First-principles data

Task: estimate the HSE06 result for ordered Al0.5Ga1.5Se3 (Cm).
Answer: ΔE_mix vs. I41md Ga2Se3 and I41md Al2Se3 1.034 meV per atom